With r2SCAN, we obtain for TiPt2 (Immm, No. 71) a volume of 15.2 Å³ per atom. With r2SCAN, we obtain for La3Ni4Ga4 (I-43m, No. 217) a volume of 18.9 Å³ per atom. Calculations on K2MgSnTe4 (I-42m, No. 121) with r²SCAN+rVV10 yield a volume of 33.7 Å³ per atom. Calculations on La8Sn5Bi (I-4, No. 82) with r²SCAN+rVV10 yield a volume of 33.6 Å³ per atom.